r2SCAN with HSE06 band edges run on Ruddlesden-Popper TiSr2O4 in #139, Nb on the Ti site, in the growth regime where the defect forms most readily (remark: further charges may be stable; Its formation energy is below zero at every Fermi level, so either the crystal takes up this defect in bulk, or a competing phase that would limit it isn't listed) finished: midgap formation energy = -1.86 eV
r2SCAN with HSE06 band edges run on Li8N2Se in #109, O on the N site, in the growth regime where the defect forms most readily (remark: further charges may be stable) finished: midgap formation energy = 0.45 eV
r2SCAN with HSE06 band edges run on thortveitite-type Mg2P2O7, N on the O site, Wyckoff position 2c at (0, 0, 0.5), growth conditions giving the defect its lowest formation energy (remark: further charges may be stable) finished: midgap formation energy = 0.97 eV
r2SCAN with HSE06 band edges run on Ti2HfCaO7 in #2, Co on the Hf site, most favourable growth environment for this defect, position 2i, (x, y, z) = (0.5, 0.76, 0.97) (remark: further charges may be stable) finished: midgap formation energy = 1.42 eV
r2SCAN with HSE06 band edges run on VNaO2F2 in #4, Si on the vanadium site, in the growth regime where the defect forms most readily finished: midgap formation energy = 2.81 eV
r2SCAN with HSE06 band edges run on cubic Sc2O3 in Ia-3, Hf on Sc's site, site 24d at 0.29 0 0.25, in the growth that favours it most finished: midgap formation energy = -1.67 eV
r2SCAN with HSE06 band edges run on SrHfSi3O9 in P-6c2, Si on Hf's site, in the growth that favours it most finished: midgap formation energy = 1.37 eV
r2SCAN with HSE06 band edges run on NbBaSbO6 in #163, W on the Sb site, in the growth regime where the defect forms most readily (remark: further charges may be stable) finished: midgap formation energy = -0.77 eV
r2SCAN with HSE06 band edges run on Zn2SiO4 phase II, Cl on the O site, in the growth regime where the defect forms most readily finished: midgap formation energy = 1.01 eV
r2SCAN with HSE06 band edges run on sanbornite (BaSi2O5), Cl on the O site, position 8d, fractional coordinates 0.09, 0.04, 0.76, growth limit with the lowest E_form for this defect finished: midgap formation energy = 1.03 eV
r2SCAN with HSE06 band edges run on double perovskite DyBa2SbO6, Ba antisite on the Dy site, in the growth regime where the defect forms most readily (remark: further charges may be stable) finished: midgap formation energy = 0.41 eV
r2SCAN with HSE06 band edges run on PtZnSr3O6 in #167, Co on the Zn site, in the growth regime where the defect forms most readily finished: midgap formation energy = 0.32 eV
r2SCAN with HSE06 band edges run on monoclinic Nb2SrO6, Nb antisite on the Sr site, in the growth regime where the defect forms most readily (remark: further charges may be stable) finished: midgap formation energy = -2.06 eV
r2SCAN with HSE06 band edges run on AlZnON in #26, F on the O site, μi fixed by the host's decomposition phases finished: midgap formation energy = 0.61 eV
r2SCAN with HSE06 band edges run on In2Sc4O9 in #165, Mg on the Sc site, 4d site at (1/3, 2/3, 0.31), at the chemical potential limit minimizing the defect formation energy (remark: further charges may be stable) finished: midgap formation energy = 0.00 eV
r2SCAN with HSE06 band edges run on Bi2Ti4O11 in C2/c, Ti on Bi's site, in the growth that favours it most (remark: further charges may be stable) finished: midgap formation energy = 1.27 eV
r2SCAN with HSE06 band edges run on orthorhombic perovskite TiBaO3, H at an interstitial site, in the growth regime where the defect forms most readily (remark: further charges may be stable; By its imaginary polar vibration the perfect crystal would distort at 0 K, and these numbers are for the undistorted form) finished: midgap formation energy = 0.38 eV
r2SCAN with HSE06 band edges run on ringwoodite (Mg2SiO4), Al on the Mg site, in the growth regime where the defect forms most readily (remark: further charges may be stable) finished: midgap formation energy = -0.17 eV
r2SCAN with HSE06 band edges run on NbO5As in #85, Nb antisite on the As site, in the growth regime where the defect forms most readily finished: midgap formation energy = 0.63 eV
r2SCAN with HSE06 band edges run on BaZnGaF7 in P21/c, Si on Ga's site, in the growth that favours it most (remark: further charges may be stable) finished: midgap formation energy = -0.64 eV
r2SCAN+rVV10 with HSE06 band edges run on C12H16CaK2N12O16 in #12, H vacancy defect, 8j site at (0.18, 0.31, 0.17), in equilibrium with the host's decomposition products finished: midgap formation energy = 1.48 eV
r2SCAN with HSE06 band edges run on SnCa6O8 in #225, Cl on the O site, 24e (0.22, 0, 0), under optimal growth conditions for forming this defect (remark: further charges may be stable) finished: midgap formation energy = 0.54 eV
r2SCAN with HSE06 band edges run on β-Ga2O3 in C2/m, interstitial Ga, in the growth that favours it most finished: midgap formation energy = 0.30 eV
r2SCAN with HSE06 band edges run on U3CdNa4N8 in #166, O on the N site, Wyckoff position 18h (0.15, 0.85, 0.1), chemical potentials set by the host's decomposition phases (remark: further charges may be stable) finished: midgap formation energy = 0.32 eV
r2SCAN with HSE06 band edges run on Ca5Ge3O11 in #2, Sb on the Ge site, most favourable growth environment for this defect, position 2i, (x, y, z) = (0.21, 0.21, 0.02) finished: midgap formation energy = 0.79 eV
r2SCAN with HSE06 band edges run on Pr2O2Te in I4/mmm, N on O's site, in the growth that favours it most (remark: further charges may be stable) finished: midgap formation energy = 0.42 eV
r2SCAN+rVV10 with HSE06 band edges run on Tl2GeSe3 in #2, Mn on the Ge site, in the growth regime where the defect forms most readily finished: midgap formation energy = 0.59 eV
r2SCAN with HSE06 band edges run on Zr3GeO8 in #121, Gd on the Zr site, Wyck. 2a, frac. coords. 0 0 0, most defect-favoring growth limit finished: midgap formation energy = -0.12 eV
r2SCAN with HSE06 band edges run on BeCd2O3 in #36, Cl on the O site, 8b site (0.14, 0.19, 0.55), under growth conditions most favorable to the defect (remark: further charges may be stable) finished: midgap formation energy = -0.05 eV
r2SCAN with HSE06 band edges run on CaGeO3 perovskite in Pnma, Sb on Ge's site, in the growth that favours it most (remark: further charges may be stable) finished: midgap formation energy = -0.56 eV
r2SCAN with HSE06 band edges run on Mg6ZrO8 in Fm-3m, F on O's site, site 24e at 0.24 0 0, in the growth that favours it most (remark: further charges may be stable; The perfect crystal gains by a distortion that a defect or a carrier set off in another calculation, so it is probably unstable at 0 K, and these numbers are for the undistorted form) finished: midgap formation energy = -0.56 eV
r2SCAN with HSE06 band edges run on Ga27As26N in P1, C on N's site, in the growth that favours it most finished: midgap formation energy = -0.03 eV